Computed values

cubic LiAl5S8 (F-43m); r²SCAN; TDDFT absorption depth at 30.4 nm 336.6 nm; TDDFT absorption depth at 58.4 nm 20.0 nm; TDDFT reflectance at 30.4 nm 0.29 %; TDDFT reflectance at 58.4 nm 12.2 %
triclinic AlGe (P-1); r²SCAN; TDDFT absorption depth at 30.4 nm 106.3 nm; TDDFT absorption depth at 58.4 nm 119.1 nm; TDDFT reflectance at 30.4 nm 0.09 %; TDDFT reflectance at 58.4 nm 2.4 %
orthorhombic Ba4Ir3O10 (Cmce); r²SCAN; TDDFT absorption depth at 30.4 nm 18.2 nm; TDDFT absorption depth at 58.4 nm 5.4 nm; TDDFT reflectance at 30.4 nm 1.64 %; TDDFT reflectance at 58.4 nm 13.8 %
trigonal Tc2Os3C (P-3m1); r²SCAN; TDDFT absorption depth at 30.4 nm 20.3 nm; TDDFT absorption depth at 58.4 nm 3.8 nm; TDDFT reflectance at 30.4 nm 0.88 %; TDDFT reflectance at 58.4 nm 40.2 %
tetragonal K5Sr2O2 (I-42m); r²SCAN; TDDFT absorption depth at 30.4 nm 57.9 nm; TDDFT absorption depth at 58.4 nm 30.6 nm; TDDFT reflectance at 30.4 nm 0.29 %; TDDFT reflectance at 58.4 nm 0.80 %
orthorhombic Cu4ZnFeGe2S8 (Amm2); r²SCAN; TDDFT absorption depth at 30.4 nm 54.7 nm; TDDFT absorption depth at 58.4 nm 15.1 nm; TDDFT reflectance at 30.4 nm 0.24 %; TDDFT reflectance at 58.4 nm 9.9 %
hexagonal beryllium sulphide (BeS) (P63/mmc); r²SCAN; TDDFT absorption depth at 30.4 nm 295.1 nm; TDDFT absorption depth at 58.4 nm 13.0 nm; TDDFT reflectance at 30.4 nm 0.50 %; TDDFT reflectance at 58.4 nm 26.3 %; α⁻¹(30.4 nm)/α⁻¹(58.4 nm) 22.7
trigonal V2Os7C (P-3m1); r²SCAN; TDDFT absorption depth at 30.4 nm 20.0 nm; TDDFT absorption depth at 58.4 nm 3.9 nm; TDDFT reflectance at 30.4 nm 1.05 %; TDDFT reflectance at 58.4 nm 38.6 %
orthorhombic Co6Al5Si (Cmmm); r²SCAN; TDDFT absorption depth at 30.4 nm 25.4 nm; TDDFT absorption depth at 58.4 nm 10.5 nm; TDDFT reflectance at 30.4 nm 0.54 %; TDDFT reflectance at 58.4 nm 18.1 %
hexagonal Tc2N (P63/mmc); r²SCAN; TDDFT absorption depth at 30.4 nm 20.7 nm; TDDFT absorption depth at 58.4 nm 4.4 nm; TDDFT reflectance at 30.4 nm 0.38 %; TDDFT reflectance at 58.4 nm 31.0 %
rhombohedral Sc2RuZn3 (R-3m); r²SCAN; TDDFT absorption depth at 30.4 nm 8.7 nm; TDDFT absorption depth at 58.4 nm 17.2 nm; TDDFT reflectance at 30.4 nm 2.46 %; TDDFT reflectance at 58.4 nm 3 %
cubic MgAl3Si5 (P-43m); r²SCAN; TDDFT absorption depth at 30.4 nm 471.1 nm; TDDFT absorption depth at 58.4 nm 154.4 nm; TDDFT reflectance at 30.4 nm 0.10 %; TDDFT reflectance at 58.4 nm 2.8 %
zinc-blende boron nitride; r²SCAN; TDDFT absorption depth at 30.4 nm 34.7 nm; TDDFT absorption depth at 58.4 nm 4.6 nm; TDDFT reflectance at 30.4 nm 3.88 %; TDDFT reflectance at 58.4 nm 45.4 %
monoclinic Na2MnTiS4 (P2/m); r²SCAN; TDDFT absorption depth at 30.4 nm 36.7 nm; TDDFT absorption depth at 58.4 nm 18.1 nm; TDDFT reflectance at 30.4 nm 0.12 %; TDDFT reflectance at 58.4 nm 7.8 %
tetragonal Be2SiC2 (P42/nmc); r²SCAN; TDDFT absorption depth at 30.4 nm 57.6 nm; TDDFT absorption depth at 58.4 nm 9.4 nm; TDDFT reflectance at 30.4 nm 0.89 %; TDDFT reflectance at 58.4 nm 39.0 %
cubic magnesium silicide (Mg2Si) (Fm-3m); r²SCAN; TDDFT absorption depth at 30.4 nm 862.9 nm; TDDFT absorption depth at 58.4 nm 146.2 nm; TDDFT reflectance at 30.4 nm 0.02 %; TDDFT reflectance at 58.4 nm 1.3 %